Computed values

- lanthanum oxyselenide (space group P-3m1): r2SCAN shifted to the HSE06 gap ordinary index n_o at 589 nm (E ⊥ c) 2.29, refractive index n in the crystallographic c direction at λ = 589 nm 2.34
- O7 Pt2 Sr2 (space group Fd-3m): DFT (r2SCAN) Pt 5d electron count per atom (filled states) 7.4, occupied Pt 5d band centre relative to E_F -4.22 eV, O 2p electron count per atom (filled states) 4.9, occupied O 2p band centre relative to E_F -2.82 eV
- Cu1 Rb1 S3 Zr1 (space group Cmcm): DFT (r2SCAN) mean Rb Bader volume 26.5 Å³, mean Cu Bader volume 12.7 Å³, mean Zr Bader volume 12.5 Å³, mean S Bader volume 28.3 Å³
- As1 Rh1 S1 (space group Pmn2_1): DFT (r2SCAN) S 3p electron count per atom (filled states) 4.4, mean energy of the filled sulfur 3p states measured from the valence band edge -4.52 eV
- In1 Sn2 Sr2 (space group P4/mnc): DFT (r2SCAN) calculated band gap E_g 0.00 eV
- Co1 F5 K2 (space group Pmmm): r2SCAN+U hole mass parallel to the c-axis 35 m_0, m*_h,b 35 m_0
- V2NiRh3 (space group Cmmm): DFT (r2SCAN) formation energy -0.38 eV per atom
- Bi1 F8 Ir1 (space group P2_1/m): r2SCAN+rVV10 bulk modulus 35 GPa
- Ba2CuZnCr2F14 (space group C2/c): r2SCAN+U mean Ba Bader volume 22.8 Å³, mean Cu Bader volume 8.9 Å³, mean Zn Bader volume 9.2 Å³, mean Cr Bader volume 7.4 Å³, mean F Bader volume 12.9 Å³
- C1 K1 N5 O2 (space group P2_1/c): r2SCAN shifted to the HSE06 gap refractive index extrapolated to infinite wavelength 1.69, electronic dielectric constant 2.87, index of refraction at 589 nm 1.74, optical birefringence (λ → ∞) 0.436, optical birefringence at 589 nm 0.494, Abbe no. 21
- Y2MgGeC (space group P4/mmm): DFT (r2SCAN) density of states at the Fermi level 0.083 per eV per atom
- Ga1 Pd1 Pt1 Zn1 (space group F-43m): DFT (r2SCAN) reflection dip wavelength λ_dip 390 nm, dip reflectance 30 %